First-principles data

Crystal  Method  Remark  Reaction threshold energy from thermochemistry at 0 K [eV]
gas-phase ion-pair formation e⁻ + Te(NMe2) → Te⁻ + NMe2⁺ (rearranged) + e⁻  B2GP-PLYP-D3(BJ)//ωB97X-D3(BJ)  not checked against measurements  5.80
gas-phase dissociative ionization e⁻ + Si(GeH3)(NMe2)3 → Si(NMe2)3⁺ + GeH3 + 2 e⁻  B2GP-PLYP-D3(BJ)//ωB97X-D3(BJ)  not checked against measurements  8.07
gas-phase ion-pair formation e⁻ + Ir(NMe2)2 → Ir(NMe2)⁻ + NMe2⁺ (rearranged) + e⁻  PBE0-D3(BJ)//ωB97X-D3(BJ)  not checked against measurements  8.41
the gas-phase dissociative electron attachment e⁻ + MgPhCl → MgPh + Cl⁻  B2GP-PLYP-D3(BJ)//ωB97X-D3(BJ)  not checked against measurements  1.25